First-principles data

| crystal | space group | system | theory | result |
|---|---|---|---|---|
| Al2AsSb | P-4m2 | -2.4% biaxial strain in the (001) plane | r2SCANh | theoretical VBM–CBM gap 1.47 eV |
| trigonal Hg$_5$S$_4$Te | P3m1 | - | MACE-MPA-0 (machine-learned potential) | C$_{44}$ 11.43 GPa; Poisson's ratio from the Hill-averaged bulk and shear moduli 0.360; longitudinal acoustic velocity (polycrystalline average) 2.893 km/s; polycrystalline shear wave velocity 1.354 km/s; Debye temperature (elastic) 147.6 K |
| rhombohedral Al$_2$PSb | R3m | at p = 4 GPa | DFT-r2SCAN | average volume per atom 23.5 Å3/atom |
| hexagonal Rb$_2$NaP | P6$_3$/mmc | -0.75% (0001) biaxial strain | DFT-PBEsol | elastic strain energy 0.468 meV per atom; mean biaxial stress (tension positive) -0.263 GPa |